First-principles data

| compound | symmetry | theory | ΔEf [eV per atom] |
|---|---|---|---|
| ordered TiSe0.75Te1.25 | P3m1, No. 156 | rev-vdW-DF2 | -0.77 |
| silver vanadium oxide Ag8VO6 | P63cm, No. 185 | PBE+U | -0.69 |